Task: estimate the r2SCAN+rVV10 result for (dimethylamino)dimethyl(octyl)silane adsorbed on clean Ru(0001) (1.57 nm² cell) (remark: crowded by its periodic images).
Answer: shortest distance from the molecule's N to the surface's Ru 2.34 Å, elongation of the molecule's most stretched Si-N bond on adsorption 5 % and net Bader charge of the adsorbed molecule -0.01 e